Computed values

Co6BGa2 (space group P-62m), FM state / PBEsol / unit cell dimension a: 6.404 Å / lattice constant c: 2.676 Å / ρ_calc: 8.803 g cm⁻³ / mean nearest-neighbor separation: 2.237 Å